Computed values

With r²SCAN, we obtain for RuIrO4 [P-421m, No. 113] (under biaxial strain of -1.5% in the (110) plane) a N(E) within ~0.4 eV of E_F of 0.448 states/eV per atom, a strain energy of 11.51 meV/atom and an average in-plane normal stress (+ tensile, − compressive) of -11.59 GPa.

With GGA-PBEsol, we obtain for Pb3Si5 [Pmm2, No. 25] (under biaxial strain of +2% in the (001) plane) a N(E) within ~0.2 eV of E_F of 0.248 states/eV per atom and an average in-plane normal stress (+ tensile, − compressive) of 1.207 GPa.